ωB97M-V/SMD//B3LYP-D4 run on intermediate state in In-O bond cleavage by H₃PO₄(aq) in In₂O₃ modeled as the cluster InCl₂(H₂O)-OIn(OH)₂(H₂O), 3 further explicit waters, etchant at 1 mol/L, a path on which the metal first binds the new group; at this point: with the bond whole and a new group other than water on the metal finished: Wiberg bond order (WBO) of the indium–oxygen bond to the leaving group = 0.34, IAO net charge q(In) of the central atom = 1.31 e, net atomic charge of the leaving O from IAO population analysis = -0.90 e